First-principles data

When MgOs2O6 [P42/mnm] is calculated with DFT (r2SCAN), the magnesium electric field gradient (V_zz) is 0.40 ×10²¹ V/m², the (V_xx − V_yy)/V_zz at the Mg site is 0.42, the magnitude of C_Q(Mg) is 1.95 MHz and the highest NQR transition frequency for Mg is 0.565 MHz.

When Ba₆MgAg₅ [Cmmm] is calculated with DFT (r2SCAN), the magnesium electric field gradient (V_zz) is 0.31 ×10²¹ V/m², the (V_xx − V_yy)/V_zz at the Mg site is 0.96, the magnitude of C_Q(Mg) is 1.51 MHz and the highest NQR transition frequency for Mg is 0.401 MHz.

We ran DFT (r2SCAN) on ameghinite (NaB₃O₃(OH)₄) and found that its sodium electric field gradient (V_zz) is 0.45 ×10²¹ V/m², its (V_xx − V_yy)/V_zz at the Na site is 0.72, its magnitude of C_Q(Na) is 1.14 MHz and its highest NQR transition frequency for Na is 0.619 MHz.

When CaY6S8 [Fm-3m] is calculated with DFT (r2SCAN), the calcium electric field gradient (V_zz) is 0.00 ×10²¹ V/m², the yttrium electric field gradient (V_zz) is 0.87 ×10²¹ V/m² and the (V_xx − V_yy)/V_zz at the Y site is 0.16.

We ran DFT (r2SCAN) on Mg₃PdSn [Pmma] and found that its palladium electric field gradient (V_zz) is -7.64 ×10²¹ V/m², its (V_xx − V_yy)/V_zz at the Pd site is 0.44, its magnitude of C_Q(Pd) is 122 MHz, its highest NQR transition frequency for Pd is 35.3 MHz, its tin electric field gradient (V_zz) is 9.57 ×10²¹ V/m² and its (V_xx − V_yy)/V_zz at the Sn site is 0.15.

We ran r2SCAN+rVV10 on Rb2BeSe2 [Ibam] and found that its rubidium electric field gradient (V_zz) is -3.09 ×10²¹ V/m², its (V_xx − V_yy)/V_zz at the Rb site is 0.43, its magnitude of C_Q(Rb) is 9.96 MHz, its highest NQR transition frequency for Rb is 5.13 MHz, its beryllium electric field gradient (V_zz) is -0.057 ×10²¹ V/m² and its (V_xx − V_yy)/V_zz at the Be site is 0.87.

When Pd₃Te₂ [R32] is calculated with DFT (r2SCAN), the palladium electric field gradient (V_zz) is 2.00 ×10²¹ V/m², the (V_xx − V_yy)/V_zz at the Pd site is 0.27, the magnitude of C_Q(Pd) is 31.9 MHz, the highest NQR transition frequency for Pd is 9.44 MHz, the tellurium electric field gradient (V_zz) is 1.25 ×10²¹ V/m² and the (V_xx − V_yy)/V_zz at the Te site is 0.00.

We ran DFT (r2SCAN) on Sr₂Al₃Ge₄ [Cmce] and found that its strontium electric field gradient (V_zz) is -1.27 ×10²¹ V/m², its (V_xx − V_yy)/V_zz at the Sr site is 0.55, its magnitude of C_Q(Sr) is 9.37 MHz and its highest NQR transition frequency for Sr is 1.52 MHz.